Calculated properties

Within GGA-PBEsol, CdAg3 (space group Pm-3m, no. 221) is found to have a density of states within about 0.2 eV of the Fermi level of 0.266 states/eV per atom, a mean Fermi velocity of 12.79 10⁵ m/s, a shear modulus (Hill average) of 31.51 GPa, a Young's modulus (Hill average) of 86.10 GPa, an elastic constant C11 of 128.8 GPa and an elastic constant C12 of 96.55 GPa.